First-principles data

Compound & Space group & Case & Method & Maximum local spin moment [μB] \\
\hline
RbSmC$_{2}$O$_{6}$(001) & C2/c, no. 15 & 13.3 Å film & r2SCAN & 4.891 \\
VAlF$_{5}$(001) & Immm, no. 71 & 7.6 Å film & PBEsol & 2.287 \\